Calculated properties

PTO (PbTiO3) [Cmcm]
functional: G0W0 with spin-orbit coupling
calculated bandgap energy: 3.41 eV

I4K2O11 [C2/c]
functional: DFT-HSE06
magnetization M: 0.00 μB per atom

CaNdO2 [I41/amd]
functional: DFT-r2SCAN
energy width ΔE of the transparent range above the lowest plasmon resonance: 2.39 eV
bandwidth of hyperbolic dispersion: 0.13 eV
chroma C*: 28
color coordinate L*: 91
CIELAB a*: -12
b* color value (+ yellow, − blue): 25

ordered Mg0.5Zn0.5F2 [Cmmm]
functional: DFT-r2SCAN
modulus of elasticity in shear: 45 GPa
modulus of elasticity: 119 GPa

Cu2La2O5 [C2/c], temperature: 300
functional: Boltzmann equation in r2SCAN+U
remark: without scattering by spins
average κ_lat (r2SCAN+U, 300 K): 1.85 W/mK

Au3Mg [Pm-3m]
functional: DFT-r2SCAN
crystallographic density Dx: 14.79 g/cc
E_hull (compound itself excluded from the hull): 19 meV/atom
cohesive energy Ec: 3.36 eV per atom
electronic DOS g(EF): 0.29 per eV per atom

LuCu6Ta7O22 [P2/c], (010) surface
functional: r2SCAN+U
surface energy: 1.00 J m⁻²

ordered FeSe1.5S0.5(10-2) surface [Pm], NM calculation
functional: r2SCAN+rVV10
remark: may be polar
surface energy: 1.23 J m⁻²

Heusler Ru2SnZr, temperature: 300
functional: Boltzmann equation in r2SCAN+rVV10
average phonon linewidth-to-frequency ratio at 300 K from the Boltzmann transport equation with r2SCAN: 0.21 %
relative coherence contribution to the lattice thermal conductivity at 300 K (BTE, r2SCAN): 0.84 %

LiCuSi [Pnma], wavelength: 532, thickness: 10
functional: DFT-PBEsol
CIELAB a*: -1
b* color value (+ yellow, − blue): 4
chroma C*: 4
α_sol (flat surface): 31 %
visible light transmittance of a film 10 nm thick: 26 %
bandwidth of hyperbolic dispersion: 0.00 eV

zinc blende beryllium selenide
functional: the Wannier-Mott model (on r2SCAN's masses and permittivity)
remark: by the Wannier-Mott model
calculated binding energy of the exciton associated with the optical gap: 0.07 eV

GeNi3O6 [R-3]
functional: r2SCAN+U
compression modulus: 214 GPa

O17SbTaZr6(101) surface [Ima2]
functional: DFT-r2SCAN
remark: may be polar
surface energy: 1.75 J m⁻²

ferric titanate (Fe2TiO5) [Cmc21]
functional: r2SCAN+U
modulus of elasticity in shear: 74 GPa
modulus of elasticity: 195 GPa

MgZn2-type Ru2Zr(11-22) surface
functional: DFT-r2SCAN
surface energy: 2.51 J m⁻²

Al2Nb6O11 [P-3m1], temperature: 300, grain: 50
functional: DFT-r2SCAN
κL,c(300 K) from DFT (r2SCAN) + phonon BTE: 17.78 W/mK
ratio of polycrystalline to single-crystal lattice thermal conductivity for 50 nm grains at 300 K in r2SCAN: 29 %